| crystal | case | method | remark | result |
|---|---|---|---|---|
| clean (0001) facet of Ru | reaction OctPO3H2 → C8H18O3P* + H* (by O-H scission; OctPO3H2 = octylphosphonic acid), A = 1.57 nm², P = 10 Pa | transition-state theory on rev-vdW-DF2//r2SCAN+rVV10 | this method missed its lab check on sticking probabilities; crowded by its periodic images | Ea(from adsorbed state, 250 °C) in the Arrhenius rate law 0.18 eV; common logarithm of the forward reaction rate coefficient (per second, from the adsorbed state) at 250 °C 11.2; lg(k_rev/s⁻¹), T = 250 °C 2.7; log10 of the probability of reaction per gas-surface collision at 250 °C 0.0 |
| clean (111) facet of Cu | reaction MoCp2H2 → MoH(C5H5)2* + H* (MoCp2H2 = bis(cyclopentadienyl)dihydridomolybdenum), A = 0.88 nm², P = 10 Pa | transition-state theory on optB88-vdW//r2SCAN+rVV10 | r2SCAN+rVV10 missed its lab check on sticking probabilities | Ea(from adsorbed state, 250 °C) in the Arrhenius rate law 0.61 eV; common logarithm of the forward reaction rate coefficient (per second, from the adsorbed state) at 250 °C 7.4; lg(k_rev/s⁻¹), T = 250 °C 11.8; log10 of the probability of reaction per gas-surface collision at 250 °C 0.0 |
| methylated a-SiO2 (SiOCH model) with 2.8 Si-CH3 and 1.4 OH per nm² | reaction [C5H9N2]* + RuO4 → [C5H9N2]O2RuO2* at a full inhibitor layer of 1,3-dimethylimidazol-2-ylidene (bound by IMe + H* → C5H9N2*; 0.7 per nm²), A = 1.45 nm², P = 10 Pa | transition-state theory on rev-vdW-DF2//r2SCAN+rVV10 | not checked against measurements; an unconfirmed saddle; one patch of a glass that a learned potential made; the slab may have a lower form; with estimated vibrations | Ea(from adsorbed state, 250 °C) in the Arrhenius rate law 0.61 eV; common logarithm of the forward reaction rate coefficient (per second, from the adsorbed state) at 250 °C 6.0; log10 of the site-normalized forward reaction rate in s⁻¹ at 250 °C, treating the reaction as irreversible -2.9 |
| amorphous Si3N4 with 4.3 NH2 and 4.3 NH per nm² | reaction N-H* + Ru(dmpd)2 → N-Ru(dmpd)* + Hdmpd (Ru(dmpd)2 = bis(2,4-dimethylpentadienyl)ruthenium) at a full inhibitor layer of acetic acid (bound by AcOH + NH2* → C2H3O2* + NH3; 4.3 per nm²), less one molecule per cell,, 1.16 nm² cell, gas at 10 Pa | transition-state theory on ωB97M-V//r2SCAN+rVV10 | not checked against measurements; a spectator ligand has slipped on or left its metal; its edge-sharing tetrahedra may be unusually reactive; one patch of a glass that a learned potential made; the slab has a lower form; with estimated vibrations | Ea(from adsorbed state, 250 °C) in the Arrhenius rate law 3.26 eV; common logarithm of the forward reaction rate coefficient (per second, from the adsorbed state) at 250 °C -18.5; lg(k_rev/s⁻¹), T = 250 °C 2.5; log10 of the probability of reaction per gas-surface collision at 250 °C -28.3 |
| TiN(100) (clean surface) | reaction [C4H9S]* + MoCp2H2 → H* + [C4H9S]MoH(C5H5)2 (MoCp2H2 = bis(cyclopentadienyl)dihydridomolybdenum) at a full inhibitor layer of butanethiol (bound by BuSH → C4H9S* + ½ H2; 5.6 per nm²), less one molecule per cell,, A = 1.78 nm², P = 10 Pa | transition-state theory on r2SCAN+rVV10 | not checked against measurements; a higher saddle may lie on the way; from a constrained structure, not a true saddle; the reference layer relaxed to a lower form; with estimated vibrations | Ea(from adsorbed state, 250 °C) in the Arrhenius rate law 2.67 eV; log10 of the first-order pre-exponential factor for reaction of the adsorbed species in s⁻¹ at 250 °C 12.3; common logarithm of the forward reaction rate coefficient (per second, from the adsorbed state) at 250 °C -13.4; log10 of the probability of reaction per gas-surface collision at 250 °C -26.7 |
| clean (110) facet of W | reaction SiMe2(nOct)(NMe2) → C12H28NSi* + H* (by C-H scission; SiMe2(nOct)(NMe2) = (dimethylamino)dimethyl(octyl)silane), A = 1.48 nm², P = 10 Pa | transition-state theory on rev-vdW-DF2//r2SCAN+rVV10 | this method missed its lab check on sticking probabilities; crowded by its periodic images | Ea(from adsorbed state, 250 °C) in the Arrhenius rate law 0.21 eV; common logarithm of the forward reaction rate coefficient (per second, from the adsorbed state) at 250 °C 10.2; lg(k_rev/s⁻¹), T = 250 °C 3.2; log10 of the probability of reaction per gas-surface collision at 250 °C 0.0 |
| Mo(110) + (2×1)-O(3-fold hollow) at θ = 1/2 | reaction Ru(dmbd)(CO)3 → Ru(dmbd)(CO)2* + CO* (Ru(dmbd)(CO)3 = tricarbonyl(2,3-dimethylbutadiene)ruthenium), A = 1.12 nm², P = 10 Pa | transition-state theory on r2SCAN+rVV10 | this method missed its lab check on sticking probabilities; includes a rearrangement of the surface | Ea(from adsorbed state, 250 °C) in the Arrhenius rate law 0.25 eV; log10 of the first-order pre-exponential factor for reaction of the adsorbed species in s⁻¹ at 250 °C 13.2; common logarithm of the forward reaction rate coefficient (per second, from the adsorbed state) at 250 °C 10.9; log10 of the site-normalized forward reaction rate in s⁻¹ at 250 °C, treating the reaction as irreversible 4.1 |
| amorphous HfO2 with 6.7 OH per 100 Å² of surface | reaction [C4H4N]* + HfCl4 → Cl* + [C4H4N]HfCl3 at a full inhibitor layer of pyrrole (bound by pyrrole + OH* → C4H4N* + H2O; 3.3 per nm²), A = 1.19 nm², P = 10 Pa | transition-state theory on optB88-vdW//r2SCAN+rVV10 | not checked against measurements; from a constrained structure, not a true saddle; one patch of a glass that a learned potential made; the products lie above the transition state; with estimated vibrations | Ea(from adsorbed state, 250 °C) in the Arrhenius rate law 0.58 eV; common logarithm of the forward reaction rate coefficient (per second, from the adsorbed state) at 250 °C 7.6; log10 of the probability of reaction per gas-surface collision at 250 °C -1.1 |